DFT results

| Compound | System | Method | Remark | Result |
|---|---|---|---|---|
| Ta at the coincidence interface of Cu(111) with bcc Ta(110) | substituting on the most open Cu site, one solute atom per 0.78 nm², matched at 14:10 surface cells, rotated by 10.2°, Ta strained by 3.1% and -2.7% | DFT-r2SCAN | not checked against measurements; an idealized interface, with no sites tried inside the Ta | segregation energy from a substitutional site in bulk Cu (negative if bound) -0.72 eV |
| Ru at the Σ9 (111)/(-1-15)[1-10] asymmetric tilt grain boundary in fcc Cu | substituting for Cu 1.0 Å from the boundary plane, one solute atom per 1.00 nm² | DFT-r2SCAN | this method missed its lab check | segregation energy from a substitutional site in bulk Cu (negative if bound) -0.07 eV |
| Cl at the coincidence interface of Cu(111) with Ru(0001) | substituting for Cu 1.1 Å from the interface plane, one solute atom per 0.72 nm², matched at 13:12 surface cells, rotated by 16.1°, Ru strained by -2.7% and -2.7% | DFT-r2SCAN | not checked against measurements; an idealized interface, with no sites tried inside the Ru | segregation energy from a substitutional site in bulk Cu (negative if bound) -0.28 eV |
| Bi segregant at the Ta-terminated Cu(111)/WC-type TaN(0001) coincidence interface | most open Cu site substituted (one solute per 0.66 nm²), 4:3 commensurate cells, misorientation 30°, TaN strains -0.6% and -0.6% | DFT-r2SCAN | not checked against measurements; an idealized interface, with no sites tried inside the TaN | segregation energy from a substitutional site in bulk Cu (negative if bound) -0.12 eV |
| Cl at the Cu/β-Si3N4 coincidence phase boundary, (111) plane of Cu against (0001) plane of β-Si3N4 | solute replacing the most compressed Cu atom, one per 0.50 nm², 9:1 surface-cell coincidence, 0° rotation, strain on Si3N4 -0.3% and -0.3% | DFT-r2SCAN | not checked against measurements; an idealized interface, with no sites tried inside the Si3N4 | segregation energy from a substitutional site in bulk Cu (negative if bound) -0.12 eV |
| Zn at the coincidence-site-lattice (CSL) interface of Cu(111) and trigonal Ta2N(0001) with Ta termination | solute coverage 1 atom per 0.72 nm², 13:9 coincidence cell, 13.9° rotation, Ta2N strained -1.2% and -1.2% | DFT-PBEsol | not checked against measurements; an idealized interface, with no sites tried inside the Ta2N | segregation energy from a substitutional site in bulk Cu (negative if bound) (most stable site) -0.05 eV |